Simulation summary

Pb<sub>7</sub>S<sub>5</sub>Se<sub>2</sub> (space group P-1, no. 2), neutral point defect V<sub>Se</sub>, cell size N<sub>atoms</sub> = 28; HISS+SOC; computed widest gap near the Fermi level 0.291 eV; computed gap between filled and empty levels 0.291 eV
Cs<sub>2</sub>CdSnCl<sub>6</sub> (space group Fm-3m, no. 225); DSH+SOC; computed widest gap near the Fermi level 3.726 eV; computed gap between filled and empty levels 3.726 eV
Bi2OSF2 (space group Pmc21), Sb substituting for Bi (7-fold site), 1 in 8; HSE06+D3(BJ); computed widest gap near the Fermi level 3.481 eV; computed gap between filled and empty levels 3.481 eV
MnGaAlO4 (space group Cmcm), neutral Ga-on-Mn antisite, 28-atom cell; HSE06 (remark: not the ground state; doubtful: the moment doesn't fit the electron count, so bands are partly filled on this k-mesh); computed widest gap near the Fermi level 1.883 eV; computed gap between filled and empty levels 0.000 eV; net spin moment of the cell 15 μB; largest spin moment on one atom 4.450 μB
HgZn3Se4 (space group P3m1); DD-PBE0; computed widest gap near the Fermi level 1.095 eV; computed gap between filled and empty levels 1.095 eV
Hf<sub>3</sub>ZrS<sub>8</sub> (space group C2/m, no. 12); PBEsol; computed widest gap near the Fermi level 0.867 eV; computed gap between filled and empty levels 0.867 eV
Cs<sub>2</sub>ZnS<sub>2</sub> (space group Ibam, no. 72), neutral point defect O<sub>i</sub>, cell size N<sub>atoms</sub> = 30; HISS; computed widest gap near the Fermi level 4.055 eV; computed gap between filled and empty levels 4.055 eV
CoSO4 (space group Pnma); r²SCAN (remark: not the ground state); computed widest gap near the Fermi level 1.790 eV; computed gap between filled and empty levels 1.790 eV